Computed values

crystal  system  method  remark  result
freestanding (011)-oriented Hf0.5Zr0.5O2 thin film 8 cation layers thick, cut from the ferroelectric orthorhombic Pca2_1 phase  polar along c, Hf and Zr ordered in alternate layers, positive face with 1 adsorbed H2O minus 1 H⁺, negative face with 1 adsorbed H2O plus 1 H⁺, all per 37 Å²  r2SCAN on r2SCAN+rVV10 geometries  not checked against measurements  surface energy (mean of both faces, relative to the crystal and free H2O at 0 K) 0.83 J/m²; energy relative to the bulk monoclinic (P21/c) phase and free H2O at 0 K 298.2 meV per cation; energy of the crystal that it was cut from relative to the bulk monoclinic (P21/c) phase 54.6 meV per cation
a free-standing (100) film of 6 cation layers cut from antipolar orthorhombic (Pbca) ZrO2  indexed on a 10.1 × 5.3 × 5.1 Å cell, at -1.5% biaxial strain, bare  HSE06 on r2SCAN+rVV10 geometries  not checked against measurements  surface energy (mean of both faces, relative to the equally strained crystal) 1.83 J/m²; energy relative to the bulk monoclinic (P21/c) phase without strain 566.1 meV per cation; energy of the equally strained crystal that it was cut from relative to the bulk monoclinic (P21/c) phase without strain 71.0 meV per cation; magnitude of the difference between its faces' vacuum levels 0.00 eV
freestanding HfO2 membrane with (001) faces and 8 cation layers, derived from the monoclinic P21/c polymorph  2 F in place of one O, substitution density 2 per 26 Å² on each surface  r2SCAN+rVV10  not checked against measurements  surface energy (mean of both faces, relative to the crystal and free HF and H2O at 0 K) -0.94 J/m²; energy relative to the bulk monoclinic (P21/c) phase and free HF and H2O at 0 K -193.5 meV per cation; energy change from the bare film (per O replaced by 2 F, taking up HF and giving off H2O, negative if favorable) -2.452 eV; magnitude of the difference between its faces' vacuum levels 0.00 eV; change in ionisation energy from the bare film (from the bulk band edge, mean of both faces) 1.73 eV